First-principles data

Formula, Symmetry, System, Functional, Mean atomic volume [Å3/atom]
Ti2SCl2, "P-3m1, trigonal", spin-restricted, rev-vdW-DF2, 19
Fe4RhPd3, "C2/m, monoclinic", -, DFT-r2SCAN, 14
RbBeP, "Cmcm, orthorhombic", -, r2SCAN+rVV10, 28
Li3Sc4Pd3, "P4/mmm, tetragonal", -, DFT-PBE, 19